1. LiTiCoGe (F-43m): r²SCAN lowest energy change on exchanging the positions of two dissimilar atoms 1.44 eV
2. LaYTe3 (Cmcm): r²SCAN lowest energy change on exchanging the positions of two dissimilar atoms 0.70 eV